With r2SCAN meta-GGA, we obtain for PtRuScY (F-43m) a states at Fermi level with spin-orbit coupling of 0.34 per eV per atom and a cohesive energy with spin-orbit coupling of 5.69 eV/atom.

Calculations on NbZr3Te8 (R-3m) with r2SCAN+rVV10 yield a states at Fermi level with spin-orbit coupling of 0.41 per eV per atom.

Calculations on RuMn2Ta3 (P4/mmm) with r2SCAN meta-GGA yield a states at Fermi level with spin-orbit coupling of 0.35 per eV per atom and a cohesive energy with spin-orbit coupling of 6.09 eV/atom.

Calculations on FrAmSe2 (R-3m) with r2SCAN+rVV10 yield a states at Fermi level with spin-orbit coupling of 0.70 per eV per atom.

With r2SCAN meta-GGA, we obtain for Zn3NiHf2 (Pmm2) a states at Fermi level with spin-orbit coupling of 0.74 per eV per atom and a cohesive energy with spin-orbit coupling of 3.81 eV/atom.

Calculations on PtIr3Mg2Si4 (P-4m2) with r2SCAN meta-GGA yield a states at Fermi level with spin-orbit coupling of 0.34 per eV per atom and a cohesive energy with spin-orbit coupling of 5.32 eV/atom.

Calculations on Ta3Au4 (I4/mmm) with r2SCAN meta-GGA yield a states at Fermi level with spin-orbit coupling of 0.69 per eV per atom.

Calculations on Cr2CoIr (Pmm2) with r2SCAN meta-GGA yield a states at Fermi level with spin-orbit coupling of 0.67 per eV per atom and a cohesive energy with spin-orbit coupling of 4.49 eV/atom.

Calculations on MoHf2B2 (Immm) with r2SCAN meta-GGA yield a states at Fermi level with spin-orbit coupling of 0.41 per eV per atom.

With r2SCAN+rVV10, we obtain for PtPdTe3 (R-3) a states at Fermi level with spin-orbit coupling of 0.45 per eV per atom.

With r2SCAN meta-GGA, we obtain for Sc4SnGeC (Cmcm) a states at Fermi level with spin-orbit coupling of 0.07 per eV per atom.

Calculations on NbTa2TiC4 (P2/m) with r2SCAN meta-GGA yield a states at Fermi level with spin-orbit coupling of 0.32 per eV per atom and a cohesive energy with spin-orbit coupling of 7.84 eV/atom.